First-principles data

Calculations on the band of the antisymmetric N-C stretch of CH3 bonded to N (mixed with the rock of CH3 bonded to N; one mode per cell) at the reacting site before the step O-Hf(C5H5)(NMe2)(OH)* + H2O → O-Hf(C5H5)(OH)2* + HNMe2 (earlier: HfCp(NMe2)3 binds at O-H and loses NMe2 as HNMe2, then H2O replaces the grafted group's NMe2 with OH, releasing HNMe2) on OH-terminated α-cristobalite SiO2(101) with 4.9 single Si-OH groups per nm² (1.6 nm² cell) with rev-vdW-DF2 (remark: such values missed their lab check in r2SCAN+rVV10) yield an ω_harm of 1118 cm^-1.